Calculated properties

r2SCAN+SOC gives the (010) surface of orthorhombic Sr3PdP4 (space group Immm, orthorhombic) (13.6 Å thick film) (remark: doubtful: it includes the strain energy of another functional's geometry) a specific surface energy of 0.92 J/m^2.

PET-OMat-S (machine-learned potential) predicts that the (101) surface of Ti2Rh4Ni2B (space group I4/mmm) (17.7 Å film) has a specific surface energy of 2.00 J/m^2.